{"compound": "monoclinic Mg2TaN3 (magnesium tantalum nitride)", "space_group": "C2/c, #15", "system": "+0.75% [010] uniaxial strain", "method": "MACE-MPA-0 (machine-learned potential)", "strain energy E_s [meV/atom]": 0.204, "uniaxial stress (tension positive) [GPa]": 0.718}
{"compound": "orthorhombic Na2CuBr4 (sodium copper bromide)", "space_group": "Cmmm, #65", "method": "BEEF-vdW", "N(E) within ~0.2 eV of E_F [states/eV per atom]": 0.501, "spin polarisation of the electronic states near the Fermi level [%]": -93.59, "largest single-site spin moment (m_max) [Bohr magnetons]": 0.430}
{"compound": "tetragonal ordered Hf0.2Ti0.8N", "space_group": "I4/mmm, #139", "method": "DFT-PBEsol", "volume per atom [Å3/atom]": 9.8}
{"compound": "HfFeAl5", "space_group": "P4/mmm", "system": "at 2.5 GPa", "method": "DFT-r2SCAN", "volumetric strain [%]": -1.924}
{"compound": "tetragonal CaCoGe (calcium cobalt germanide)", "space_group": "P4/nmm, #129", "system": "under 9 GPa", "method": "mBEEF", "volume per atom [Å3/atom]": 16.8}
{"compound": "tetragonal Ta2Ni3 intermetallic", "space_group": "P4/nmm, #129", "system": "(001) plane strained biaxially by +1%", "method": "DFT-r2SCAN", "volume per atom [Å3/atom]": 13.6}
{"compound": "trigonal Fe2Si (diiron silicide)", "space_group": "P-3m1, #164", "method": "DFT-r2SCAN", "remark": "doubtful", "N(E) within ~0.2 eV of E_F [states/eV per atom]": 0.355, "spin polarisation of the electronic states near the Fermi level [%]": 69.51, "largest single-site spin moment (m_max) [Bohr magnetons]": 2.763}
{"compound": "monoclinic C6Br4O6Ru2", "space_group": "C2/m, #12", "method": "GAM", "remark": "doubtful", "hole effective mass (harmonic mean over directions) [m0]": 5.859}
{"compound": "cubic Cs2PbF6 (cesium lead fluoride)", "space_group": "Fm-3m, #225", "method": "GW (G₀W₀@HSE06)", "calculated band gap [eV]": 8.11}
{"compound": "perovskite SrBiO3", "method": "DFT-PBEsol", "50th-percentile optical transition energy [eV]": 2.882}
{"compound": "Sn2SeTe", "space_group": "Pmn21", "method": "TASK", "hole effective mass (harmonic mean over directions) [m0]": 0.202}
{"compound": "monoclinic Pd5AuC2 (palladium gold carbide)", "space_group": "C2, #5", "system": "at the lattice parameters of NiPd5C2", "method": "DFT-r2SCAN", "N(E) within ~0.2 eV of E_F [states/eV per atom]": 0.298}
{"compound": "CoTeBr", "space_group": "P3m1", "method": "DFT (LDA)", "remark": "without LO-TO splitting", "ω_max(Γ) [1/cm]": 281}
{"compound": "monoclinic C10H10Br4N2Pt", "space_group": "C2/m, #12", "system": "at the lattice parameters of C10H10Cl4N2Pt", "method": "HSE06+D3(BJ)", "calculated band gap [eV]": 1.88}
{"compound": "triclinic Mg4Sn3GeAs8", "space_group": "P1, #1", "system": "-1% [001] uniaxial strain", "method": "DFT-r2SCAN", "volume per atom [Å3/atom]": 26.8}
{"compound": "wurtzite mercuric telluride", "method": "WC", "bulk modulus B [GPa]": 42, "measured": "HgTe (zincblende, F-43m): bulk modulus = 44 GPa"}
{"compound": "monoclinic V2OH2F2", "space_group": "C2/c, #15", "system": "+1.2% shear, axes [010] and [001]", "method": "DFT-HSE06", "remark": "doubtful", "hole effective mass (harmonic mean over directions) [m0]": 4.363}
{"compound": "NbSn4S6Se4", "space_group": "P3m1", "method": "HSE06+D3(BJ)", "volume per atom [Å3/atom]": 22.0}
{"compound": "monoclinic HfZr2VN4 (hafnium zirconium vanadium nitride)", "space_group": "C2, #5", "system": "magnetic ordering: ferromagnetic", "method": "DFT-HSE06", "calculated band gap [eV]": 0.00}
{"compound": "PbHg3SSe3", "space_group": "P3m1", "system": "-4.5% biaxial strain in the (0001) plane", "method": "PBE0", "remark": "doubtful", "calculated smallest valence-to-conduction band gap at the same k-point [eV]": 1.252}
{"compound": "triclinic C8H6CrS4", "space_group": "P-1, #2", "method": "r2SCAN+rVV10", "remark": "doubtful", "length of lattice vector c [Å]": 11.82}
{"compound": "cubic NiSeTe", "space_group": "P2_13, #198", "method": "PET-OMat-S (machine-learned potential)", "ΔE_f [eV per atom]": -0.20}
{"compound": "cubic TaCo4Cu intermetallic", "space_group": "F-43m, #216", "system": "(001) plane strained biaxially by +3%", "method": "EAM (force field)", "strain energy E_s [meV/atom]": 12.95, "average in-plane stress (tensile positive) [GPa]": 5.252}
{"compound": "rhombohedral Mg5HgSSe5", "space_group": "R3, #146", "method": "DFT-r2SCAN", "hole effective mass (harmonic mean over directions) [m0]": 0.559}